Within rev-vdW-DF2 on r²SCAN+rVV10 geometries, an isolated Pt atom on suspended defect-free single-layer 2H-WSe<sub>2</sub>, strained 6% biaxially in tension (remark: the same calculation in r2SCAN+rVV10 missed its lab check) is found to have a binding energy (at its deepest site, against the free atom, positive if bound) of 3.80 eV and an energy relative to the free atom (at the transition state for passing through) of -2.72 eV. Within rev-vdW-DF2, single Ca atom on suspended single-layer 1H-NbS<sub>2</sub> with one V_S in the top face (remark: the same calculation in r2SCAN+rVV10 missed its lab check) is found to have a binding energy (at its deepest site, against the free atom, positive if bound) of 4.45 eV, an energy relative to the free atom (at the transition state for passing through) of -0.50 eV, an energy relative to bulk Ca (at its deepest site) of -2.58 eV, an energy relative to bulk Ca (at the transition state for passing through) of 1.37 eV, an energy relative to an adatom on the pristine sheet (at its deepest site) of 0.73 eV and an energy relative to an adatom on the pristine sheet (at the transition state for passing through) of 4.68 eV. one Mg atom on free-standing monolayer 1H-MoSe2 with a vacancy of one Mo and three of its Se neighbours (cut from the upper face) was studied in rev-vdW-DF2 on r²SCAN+rVV10 geometries (remark: the same calculation in r2SCAN+rVV10 missed its lab check), where its binding energy (at its deepest site, against the free atom, positive if bound) equals 2.32 eV, its energy relative to the free atom (at the transition state for passing through) equals -1.99 eV, its energy relative to an adatom on the pristine sheet (at its deepest site) equals -1.98 eV and its energy relative to an adatom on the pristine sheet (at the transition state for passing through) equals -1.65 eV. Within DFT (r2SCAN), interstitial O paired with Co substituting for Cu in Cu (space group Fm-3m) (supercell with 108 lattice sites) (remark: not checked against measurements; a lower filling of the d orbitals may be missing) is found to have a binding energy (of the most stable configuration found, positive if they attract) of 0.199 eV. The B_i-H_i defect pair in Mo (space group Im-3m) (108-site supercell, pair separation 3.10 Å, 1 common host neighbor, B coordinated by 6 Mo and H by 4 Mo) was studied in DFT (r2SCAN) (remark: not checked against measurements), where its binding energy (positive if they attract) equals -0.020 eV. The Ti-O pair (Ti on Co's site and interstitial O) in Co (space group Fm-3m) (108-site supercell, 1.89 Å apart, sharing 4 host neighbours, O beside 5 Co) was studied in DFT (r2SCAN) (remark: not checked against measurements; r2SCAN overstates cobalt's moment), where its binding energy (positive if they attract) equals 0.906 eV. one Cd atom on free-standing monolayer 1H-MoTe2 with one Te vacancy in the upper face was studied in HSE06+rVV10 on r²SCAN+rVV10 geometries (remark: the same calculation in r2SCAN+rVV10 missed its lab check), where its binding energy (at its deepest site, against the free atom, positive if bound) equals 1.91 eV, its energy relative to the free atom (at the transition state for passing through) equals 1.42 eV, its energy relative to an adatom on the pristine sheet (at its deepest site) equals -1.63 eV and its energy relative to an adatom on the pristine sheet (at the transition state for passing through) equals 1.70 eV. Within RPBE on rescaled r²SCAN geometries, interstitial H paired with Mn substituting for Cu in CuAl<sub>2</sub> (space group I4/mcm) (θ structure, 96-site cell, d = 3.39 Å, 1 host atom neighbouring both, H with 2 Al neighbours) (remark: not checked against measurements; the functionals find different magnetic states) is found to have a binding energy (positive if they attract) of 0.031 eV.